{"formula": "isolated slab with 6 metal-atom layers built from bulk ferroelectric Pca21 HfO2 in the (100) orientation", "case": "polar axis c, 1×2 cell, bare, doped with 1 N for O and 1 F for O per 51 Å² cell, dopants in the middle layers", "xc": "LDA on r2SCAN+rVV10 geometries", "remark": "not checked against measurements; the doped film is only metastable", "energy of solution of N from HF and NH3, releasing H2O [eV per N]": 1.931, "magnitude of the change in the vacuum-level step ΔE_vac due to doping [eV]": 0.10}